First-principles data

formula; case; functional; remark; Arrhenius activation energy of the reaction from the adsorbed state (250 °C) [eV]; log10 of the rate constant of the reaction from the adsorbed state in s⁻¹ (250 °C); log10 of the reverse rate constant in s⁻¹ (250 °C); log10 of the reaction probability per collision (250 °C)
a-HfO2 with an OH site density of 6.7 sites/nm²; "reaction O-H* + LaCp3 → O-La(C5H5)2* + CpH (LaCp3 = tris(cyclopentadienyl)lanthanum) at a full inhibitor layer of butanethiol (bound by BuSH + OH* → C4H9S* + H2O; 3.3 per nm²), 1.19 nm² supercell, gas pressure 10 Pa"; transition-state theory on ωB97M-V//r2SCAN+rVV10; "not checked against measurements; one patch of a glass that a learned potential made; the inhibitors move aside, over an unknown barrier; with estimated vibrations"; 2.17; -7.8; 7.4; -12.6